Within r2SCAN, orthorhombic intermetallic LaNi₄Ir in Cmmm is found to have a mean imaginary part of the interband dielectric function from 800 to 2500 nm of 48.